Simulation summary

* Al0.83Sc0.17N in the NaCl (B1) structure containing 4.17% lanthanum on the metal sites, no applied stress, one SQS realization with cell contents Al38Sc8La2N48: r2SCAN+rVV10 effective coordination number of Al 5.5, mean bond length of Al 2.040 Å, effective coordination number of Sc 5.8, mean bond length of Sc 2.178 Å, effective coordination number of La 5.9, mean bond length of La 2.343 Å
* lead atom replacing indium in a free-standing InSe monolayer: dielectric-dependent range-separated hybrid r2SCAN (remark: such values missed their lab check) transition level above valence band (+1/0) 1.68 eV, transition level below conduction band (+1/0) 1.50 eV, transition level relative to the vacuum level (+1/0) -5.27 eV, transition level above valence band (0/-1) 2.27 eV, transition level below conduction band (0/-1) 0.91 eV, transition level relative to the vacuum level (0/-1) -4.68 eV